Computed values

Compound & Space group & Case & Method & Result \\
\hline
FeBr$_2$ & - & free-standing 2D crystal & WC & work function 5.06 eV \\
trigonal W$_4$S$_3$Se$_5$ & #156 & +2.25% axial strain in the [0001] direction & LDA & orientationally averaged effective hole mass (harmonic average) 0.773 m_0 \\